Calculations on MnCuO2 (space group I4122) with LDA+U (remark: doubtful: it includes the strain energy of another functional's geometry) yield a CuO–MnO mixing energy (P42/mmc endmembers as reference) of -119.8 meV per atom.